Simulation summary

Ir₂Au₃ intermetallic [P4/nmm] by DFT-r2SCAN => mass per unit volume 20.07 g/cm3, ΔE vs. competing phases 34 meV/atom, cohesive energy (E_coh) 4.87 eV/atom, electronic density of states at the Fermi level N(EF) 0.52 per eV per atom
manganese sulfide (Mn₃S₄) [C2/m] by r2SCAN+rVV10 => mass per unit volume 3.47 g/cm3, ΔE vs. competing phases 108 meV/atom, cohesive energy (E_coh) 4.11 eV/atom, electronic density of states at the Fermi level N(EF) 0.33 per eV per atom
calcium titanium telluride (CaTi₂Te₅) [Cm] by DFT-r2SCAN => enthalpy of formation -1.05 eV/atom
NbOF [R3̄] by DFT-r2SCAN => total magnetic moment per atom 0.00 Bohr magnetons per atom
Al₄GeC₂ [Cmcm] by DFT-r2SCAN => enthalpy of formation -0.03 eV/atom
magnesium vanadium molybdenum nitride (MgVMo₃N₆) [P6₃22], (112̄2) surface plane by DFT-PBEsol => work function φ 4.44 eV
bismuth manganese oxide (BiMnO₃) [P2₁/c] by r2SCAN+U => maximum local magnetic moment 4.00 Bohr magnetons, saturation magnetisation μ_0M_s 0.77 T, energetic preference for ferromagnetism over the lowest-lying alternative ordering 56 meV per magnetic atom; vs measured: BiMnO3 (monoclinic perovskite, C2): ordered moment 3.2 μB (for Mn, 20 K, neutron powder diffraction); BiMnO3 (phase not stated): saturation moment per atom 0.72 μB (polycrystal, bulk)
MnAlBO₅ [P4/nmm] by r2SCAN+U => maximum local magnetic moment 2.20 Bohr magnetons, saturation magnetisation μ_0M_s 0.00 T, energetic preference for ferromagnetism over the lowest-lying alternative ordering -8 meV per magnetic atom
SmCo₂Be₂ intermetallic [I4/mmm] by DFT-r2SCAN (remark: 4f moments left out) => maximum local magnetic moment 1.13 Bohr magnetons, saturation magnetisation μ_0M_s 0.00 T, magnitude of the spin polarisation of the Fermi-level density of states 0.00 %, energetic preference for ferromagnetism over the lowest-lying alternative ordering -62 meV per magnetic atom
Fe₃Co₄Al intermetallic [R3̄m] by DFT-r2SCAN => mass per unit volume 7.81 g/cm3, ΔE vs. competing phases -5 meV/atom, cohesive energy (E_coh) 4.87 eV/atom, electronic density of states at the Fermi level N(EF) 0.15 per eV per atom
ScGaTe2Se [Cmc21] by r2SCAN+rVV10 => mass per unit volume 5.14 g/cm3, ΔE vs. competing phases 46 meV/atom, cohesive energy (E_coh) 4.04 eV/atom
francium mercury antimonide (FrHgSb) [P6₃/mmc], (101̄1) surface plane by r2SCAN+rVV10 => surface energy γ 0.50 J/m2